First-principles data

With r2SCAN+U, we obtain for tetragonal Mn₂Sr₃O₅Cl₂ [I4/mmm] a μ_0M of 0.50 T and a spin polarization at E_F of 100 %.
With r2SCAN, we obtain for tetragonal AlMn₄Ti₅ [P4/mmm] a μ_0M of 0.19 T and a spin polarization at E_F of -56 %.
Calculations on Ni3Pt [Pmmn] with r2SCAN yield a μ_0M of 0.68 T and a spin polarization at E_F of -77 %. When Ni0.75Pt0.25 (alloy) is measured, the saturation moment per atom is 0.44 μB.
With r2SCAN+rVV10, we obtain for C10H18Cu3N4O16P4 [P-1] a μ_0M of 0.023 T.
With r2SCAN, we obtain for hexagonal Ta₄MnS₈ [P6₃/mmc] a μ_0M of 0.19 T and a spin polarization at E_F of 17 %.
With r2SCAN+rVV10, we obtain for hexagonal NiSrSb [P6₃/mmc] a μ_0M of 0.043 T and a spin polarization at E_F of -57 %.
Calculations on LiNpSb2O8 [Cmmm] with r2SCAN yield a μ_0M of 0.15 T.
Calculations on Sr2UMoO6 [P21/c] with r2SCAN+U yield a μ_0M of 0.32 T.
With r2SCAN+U, we obtain for cubic VTiF₆ [Fm3̄m] a μ_0M of 0.29 T.
With r2SCAN, we obtain for tetragonal Ni₂Sr₅Sb [I4/mcm] a μ_0M of 0.009 T and a spin polarization at E_F of -3 %.
Calculations on tetragonal YBa₅ [P4/mmm] with r2SCAN yield a μ_0M of 0.029 T and a spin polarization at E_F of -37 %.
With r2SCAN, we obtain for tetragonal HfMgSc₆ [P4/mmm] a μ_0M of 0.087 T and a spin polarization at E_F of 11 %.
Calculations on triclinic Co₃Li₄OF₁₁ [P1] with r2SCAN+U yield a μ_0M of 0.24 T.
Calculations on tetragonal Mn₃Ge [I4/mmm] with r2SCAN yield a μ_0M of 0.27 T and a spin polarization at E_F of -57 %. Experimentally, Mn3Ge (I4/mmm) has a saturation magnetisation of 0.09 T (D0_22, 298 K).
With r2SCAN, we obtain for Ta6MoCr [I4/mmm] a μ_0M of 0.10 T and a spin polarization at E_F of -26 %.
Calculations on triclinic UEu₃O₇ [P1̄] with r2SCAN yield a μ_0M of 1.33 T and a spin polarization at E_F of 100 %.
With r2SCAN, we obtain for tetragonal Ni₁₄MnAs [P4/mmm] a μ_0M of 0.84 T and a spin polarization at E_F of -70 %.
Calculations on EuNbF6 [R-3m] with r2SCAN yield a μ_0M of 0.56 T.
With r2SCAN+rVV10, we obtain for C16H8Cl2CuN2O4 [P21] a μ_0M of 0.033 T.
Calculations on Mg2Ti3VS8 [Cm] with r2SCAN yield a μ_0M of 0.21 T and a spin polarization at E_F of 100 %.
Calculations on MgInNpCl6 [P-31c] with r2SCAN+U yield a μ_0M of 0.17 T.
Calculations on monoclinic Mn₂Tl₂SbSe₆ [C2/m] with r2SCAN+rVV10 yield a μ_0M of 0.29 T and a spin polarization at E_F of 91 %.
With r2SCAN, we obtain for orthorhombic Mg₃La₅ [Cmmm] a μ_0M of 0.066 T and a spin polarization at E_F of 7 %.
Calculations on orthorhombic AuPtFe₂ [Pmmm] with r2SCAN yield a μ_0M of 1.35 T and a spin polarization at E_F of -55 %.
With r2SCAN+U, we obtain for triclinic NpPb₂CsCl₈ [P1̄] a μ_0M of 0.11 T.
With r2SCAN, we obtain for trigonal ZnPtBa₆ [P3̄1c] a μ_0M of 0.005 T and a spin polarization at E_F of 10 %.
With r2SCAN+U, we obtain for orthorhombic MnLi₂NaO₄ [Pmn2₁] a μ_0M of 0.26 T.
With r2SCAN, we obtain for hexagonal Zr₆GeTe₂ [P6̄2m] a μ_0M of 0.071 T and a spin polarization at E_F of 21 %.
With r2SCAN+U+rVV10, we obtain for Tl3TiCl6 [P21/c] a μ_0M of 0.041 T.
With r2SCAN, we obtain for monoclinic AuPd₄Rh [C2/m] a μ_0M of 0.34 T and a spin polarization at E_F of -63 %.
With r2SCAN, we obtain for orthorhombic Ga₄Zn₉Ti₁₁ [Cmmm] a μ_0M of 0.022 T and a spin polarization at E_F of 5 %.
Calculations on UPd5Al2 [I4/mmm] with r2SCAN yield a μ_0M of 0.23 T and a spin polarization at E_F of 66 %.